Calculated properties

- Ti<sub>8</sub>Ta [I4/mmm, No. 139], (100) facet, 8.7 Å thin film: DFT-PBEsol electron work function 3.35 eV
- magnesium acetylide, (110) film, approx. thickness 14 Å, Ge instead of the outermost C: DFT-PBEsol electron affinity χ 4.03 eV
- ScIn<sub>2</sub>CrO<sub>6</sub> [R3, No. 146]: B3PW91 V/N 11.7 Å^3/atom
- Y<sub>5</sub>Sn<sub>3</sub> [P6<sub>3</sub>/mcm, No. 193], La<sub>Y</sub> (15-fold site), 1/20 substitution: DFT-PBEsol ΔE<sub>sub</sub> 0.31 eV
- PdAgZn2 [P4/mmm], Fe substituting for Pd, 1 in 8: DFT-PBEsol ΔE<sub>sub</sub> 1.49 eV
- Sc<sub>9</sub>Al<sub>3</sub>N<sub>2</sub> [P-3m1, No. 164]: DFT-r2SCAN unit-cell parameter a 6.249 angstrom, c 7.672 angstrom
- AgMnSe2 [R3m], Ga substituting for Mn, 1 in 7: DFT-PBEsol (remark: not the ground state) ΔE<sub>sub</sub> -0.32 eV
- Cr<sub>12</sub>Pd<sub>3</sub>Rh [Fm-3, No. 202]: MS1 density of states within about 0.4 eV of the Fermi energy 1.276 states/eV per atom, energy relative to the composition-weighted average of Cr<sub>3</sub>Rh and Cr<sub>3</sub>Pd in their Pm-3n forms 0.825 meV per atom
- Sr<sub>4</sub>Mg<sub>4</sub>Ga<sub>3</sub>Sn [Pm, No. 6]: SCAN+rVV10 density of states within about 0.4 eV of the Fermi energy 0.575 states/eV per atom
- SrLa<sub>4</sub>Ag<sub>5</sub> [P4/mmm, No. 123], (110) facet, 5.3 Å thin film: DFT-r2SCAN average nearest-neighbor distance 3.057 angstrom, film thickness t from the outermost nuclear positions 2.926 angstrom, shortest interatomic distance 2.992 angstrom
- Ag3Te [Pm-3m], (311) surface, 7.7 Å film: MS-PBEl electron affinity χ 4.80 eV
- Zr<sub>2</sub>RhPt<sub>3</sub>Si<sub>4</sub> [P-4m2, No. 115], V<sub>Si</sub>[0] (site 1 of 3), 40 atoms per supercell: DFT-PBEsol density of states within about 0.4 eV of the Fermi energy 0.359 states/eV per atom
- Ni<sub>6</sub>HfGe<sub>4</sub> [P-6m2, No. 187], Au<sub>Ni</sub> (11-fold site), 1/18 substitution: HSE12s density of states within about 0.4 eV of the Fermi energy 0.347 states/eV per atom
- rocksaline MgMoN<sub>2</sub>, Au<sub>Mg</sub>, 1/8 substitution: DFT-HSE06 (remark: doubtful: it includes the strain energy of another functional's geometry) ΔE<sub>sub</sub> 7.54 eV
- Co7Cu [Fm-3m], neutral Co vacancy (next to 12 Co), 32-atom cell: DFT-r2SCAN (remark: doubtful) total magnetic moment per cell 50.7 Bohr magnetons
- In<sub>4</sub>Al<sub>2</sub>P<sub>3</sub>As<sub>3</sub> [R3, No. 146], V<sub>P</sub>[0], 24 atoms per supercell: DFT-HSE06 calculated largest eigenvalue gap in the neighborhood of the Fermi level 0.213 eV, calculated HOMO-LUMO gap 0.000 eV
- PtGaSi [P4/nmm, No. 129], V<sub>Si</sub>[0], pure-element reservoirs, 24-atom supercell: PET-MAD-S 1.6 (machine-learned potential) ΔE<sub>f</sub> 1.01 eV
- Ta4Ga2N [Pbam], neutral Ga vacancy, 28-atom cell, from the pure elements: DFT-HSE06 (remark: doubtful: it includes the strain energy of another functional's geometry) ΔE<sub>f</sub> 3.38 eV
- tetragonal bismuth oxychloride [P4/nmm, No. 129], sheet, layer number N = 1: r2SCAN+D3(BJ) electron band mass 0.29 m_0
- Y4SiSbTe2 [P2/m]: vdW-DF-cx formation energy -1.32 eV/atom
- NaGaGeO<sub>4</sub> [I-4, No. 82], Al<sub>Ga</sub>, 1/5 substitution: PBEsol+D3(BJ) calculated largest eigenvalue gap in the neighborhood of the Fermi level 3.514 eV, calculated HOMO-LUMO gap 3.514 eV
- thallium(I) phosphate [P6<sub>3</sub>, No. 173], As<sub>P</sub>, 1/4 substitution: DFT-r2SCAN (remark: doubtful) ΔE<sub>sub</sub> 3.95 eV
- Pd<sub>5</sub>SnAs<sub>2</sub> [Immm, No. 71]: DFT-HSE06 V/N 16.8 Å^3/atom
- bismuth telluride [Pnma, No. 62], sheet, layer number N = 1: HSE06+D3 E<sub>vac</sub> − E<sub>VBM</sub> 5.60 eV [experiment: Bi2Te3 (R-3m): ionisation energy = 5.3 eV (photoemission threshold)]